- Mg2ZnAs2P4 in P-42m: DFT-r2SCAN (remark: doubtful: the cell and its end members may not have kept one structure) energy of mixing from Mg3As2P4 and Zn3As2P4 in the P-43m structure 2.580 meV/atom
- MgZn2As2P4 in P-42m: PET-MAD-S 1.6 (machine-learned potential) (remark: doubtful: the cell and its end members may not have kept one structure) energy of mixing from Mg3As2P4 and Zn3As2P4 in the P-43m structure 4.534 meV/atom